First-principles data

According to binary-encounter-Bethe (BEB) theory on Hartree-Fock orbitals with an ωB97M-V threshold, gaseous RhH(PF3)3 (name: hydridotris(trifluorophosphine)rhodium) (remark: not checked against measurements; Hartree-Fock's electronic state may differ from DFT's) has a total EI cross section (10 eV) of 0.131 Å², a total EI cross section (12 eV) of 0.392 Å², a total EI cross section (15 eV) of 1.46 Å², a total EI cross section (20 eV) of 3.53 Å², a total EI cross section (30 eV) of 9.25 Å² and a total EI cross section (50 eV) of 15.8 Å². At the optB88-vdW on rev-vdW-DF2 geometries level, an ordered monolayer of the carboxylic acid C11H5F17O2 (R-COOH → RCOO* + H*, R = 1H,1H,2H,2H-perfluorodecyl, H* on a surface anion) on pristine (0001) face of the α polymorph of Al₂O₃ (grafting density 2.04 molecules/nm², 2 per simulation cell) (remark: not checked against measurements; a surface atom has sunk, which raises the work function, and another form may be as low) shows a SAM formation energy per molecule vs the unfunctionalized surface and gas-phase precursor (negative if exothermic) of -3.71 eV. According to DFT-HSE06, tetragonal SrCu₂Si₂ (No. 139) (r²SCAN geometry) has an a-axis ρ₀λ figure of merit in the constant-mean-free-path approximation of 13.9 ×10⁻¹⁶ Ω m², a c-axis ρ₀λ figure of merit in the constant-mean-free-path approximation of 10.3 ×10⁻¹⁶ Ω m² and a resistivity-mean free path product ρλ in the constant-λ approximation (from the orientationally averaged conductivity) of 12.5 ×10⁻¹⁶ Ω m². According to ωB97M-V//ωB97X-D3(BJ), the gas-phase dissociation Si(nPr)(OMe)⁺ → Si(nPr)⁺ + OCH3 (remark: not checked against measurements) has a dissociation energy at 0 K of 3.50 eV.